1. cubic TaN(100) covered by NdTe(100), coincidence cell 2: r2SCAN+rVV10 work of separation 0.999 J/m^2, minimum interfacial distance 2.40 Å, work function of NdTe minus that of TaN 0.279 eV